Simulation summary

[GGA-PBEsol] Ti₃NbRu₃Co intermetallic (P4mm) (remark: without LO-TO splitting): highest optical phonon frequency at Γ = 358 cm^-1